Task: estimate the r²SCAN result for ordered Cs0.5Rb0.5F2 [No. 65].
Answer: lattice constant a 5.740 Å, lattice parameter b 7.286 Å, c lattice constant 5.735 Å, ρ 4.076 g cm⁻³ and average distance from each atom to its closest neighbor 2.217 Å

Q: What does r²SCAN give for MnPd8 [I4/mmm]?
A: The lattice constant a is 8.299 Å, the c lattice constant is 3.896 Å, the ρ is 11.22 g cm⁻³, the average distance from each atom to its closest neighbor is 2.741 Å, the smallest first-neighbour distance of palladium is 2.732 Å and the first-shell Pd bond distance (max.) is 2.802 Å.

Task: estimate the r²SCAN result for Sc2CoGaGe [No. 12].
Answer: lattice constant a 9.812 Å, lattice parameter b 4.002 Å, c lattice constant 9.687 Å, ρ 5.668 g cm⁻³, average distance from each atom to its closest neighbor 2.533 Å and lattice angle β of the conventional cell 116.2 degrees

Q: What does r²SCAN give for Mg2Cd5STe6 [No. 8] (+2% strain applied along the [010] axis)?
A: The lattice constant a is 32.52 Å, the lattice parameter b is 4.644 Å, the c lattice constant is 6.298 Å, the ρ is 5.011 g cm⁻³, the average distance from each atom to its closest neighbor is 2.729 Å and the smallest first-neighbour distance of cadmium is 2.579 Å.